hydroxylated monoclinic ZrO2(-111) surface (4.5 bridging OH/nm²), surface Zr atom (bonded to 7 O, and to O of the adsorbate; 1.2 Å below the adsorbate-free surface's top heavy atom) beside intact adsorbed dicobalt hexacarbonyl tert-butylacetylene, coverage 0.75 per nm²; r²SCAN ΔSCF on r²SCAN+rVV10 geometries (remark: its lab check passed, but had no case like this; its calibration, in a metal, may not carry over; at best metastable, as a reacted form is lower; less sure, as electrons probably drifted into a level that the hole pulls down; less sure for a transition metal in a compound); Zr 3d5/2 core ionization energy (relative to the vacuum level of the surface with no adsorbate, calibrated using one experimental peak): 186.61 eV